First-principles data

Calculations on the reaction O-H* + WCl6 → O-WCl5* + HCl (first ligand exchange) on (101) face of α-cristobalite (SiO2) bearing 4.9 single silanols (≡Si–OH) per square nanometre (slab area 1.63 nm² per cell) with HSE06-D3(BJ)//r²SCAN+rVV10 with a ωB97M-V cluster correction (remark: not checked against measurements) yield an adsorption energy E_ads of the reactant (negative = exothermic) of -0.64 eV, an overall reaction energy ΔE (isolated reactants → isolated products) of -0.93 eV, a net energy change for adsorption plus surface reaction, starting from separated reactants and excluding product desorption of -1.14 eV and a gaseous product desorption energy of 0.21 eV.
With CCSD(T) with measured sublimation enthalpies, we obtain for W(C6H6)2(gas) + 6 H2O2(gas) → W(solid) + C6H6(gas) + 6 CO2(gas) + 9 H2(gas) a ΔHr at 298 K of -18.99 eV.
With rev-vdW-DF2, we obtain for an antiparallel bilayer in AbC AcB stacking made of CdI2-type ZnBr2 lying on ZrS2 (bottom-up stacking notation, uppercase anions, strained into a commensurate 1×1 cell) (remark: not checked against measurements) a valence band edge Ev relative to the vacuum above the top surface of -6.545 eV and a conduction band minimum relative to the top vacuum level of -5.333 eV.
With r²SCAN+rVV10//rev-vdW-DF2, we obtain for N2 on CH2CHCHCH2-precovered Mo(110) (1.8 CH2CHCHCH2/nm²) (cell cross-section 1.12 nm^2) (remark: the same calculation in rev-vdW-DF2 missed its lab check on clean surfaces; the layer has a lower arrangement that the search missed) a surface binding energy of the adsorbate, Eb (negative if bound) of -1.79 eV and an E_ads − E_ads(clean surface), positive if weaker of 0.01 eV.
Calculations on the reaction Si-O + HCl → Si-Cl + H-O of one molecule with one Si-O bond in Al2SiO5 (amorphous) (in the final state of the reaction at Si in 4-fold O coordination, cleaving a typical 1.61 Å bond to O that linked 2 Si at an angle of 144°) with r²SCAN+rVV10 (remark: a learned potential made the glass; other bonds change too) yield a Si–O distance for the scissile bond (attacked to departing atom) of 3.41 angstrom, a r(Si_attacked–Cl_molecule) of 2.06 angstrom, a Cl–H distance (Cl from the molecule, H the transferred atom) of 2.14 angstrom and a leaving O–transferred H separation of 0.98 angstrom.
Calculations on tetragonal (P42/nmc) ZrO2 co-doped with 3.12 at.% Mg and 3.12 at.% Mo (cation basis) (cell and ions relaxed to zero stress, single Zr30MgMoO64 SQS cell) with HSE06 on r²SCAN+rVV10 geometries (remark: not checked against measurements) yield a highest occupied level relative to that of the polar Pca2_1 phase, aligned at the anions of -0.18 eV and a conduction band minimum relative to that of the polar Pca21 phase (aligned at the anions) of 0.37 eV.
Calculations on an O atom (neighbours Ga at 1.85 Å (which has 4 O), Ga at 1.86 Å (4 O), Ga at 1.92 Å (5 O)) in amorphous Ga2O3 (defect-free, quenched sample 5, 1 eV broadening, energy scale calibrated to ZnO's measured peak) with r²SCAN with half a core hole (remark: not checked against measurements; a learned potential made the glass) yield a cross section at the 1st of 2 maxima in the O K-edge NEXAFS spectrum of 1.12 Mb and an O K-edge absorption cross section at the 2nd of 2 peaks of 1.23 Mb.
With r²SCAN on HSE06 geometries, we obtain for an Ir dopant on a Hf site in baddeleyite-type HfO2 (charge +2, spin 3/2, about C1 symmetry, nucleus: Hf with 7 O at 2.03 to 2.23 Å, 3.21 Å from the atom with the most spin) (remark: hardly checked against measurements for such a metal; the ground state is unsure; the isotropic part lacks core polarization) a ¹⁷⁷Hf isotropic hyperfine parameter a_iso of 6.33 MHz and a ¹⁷⁷Hf dipolar HFC A_dip (A∥ = A_iso + 2A_dip) of 0.90 MHz.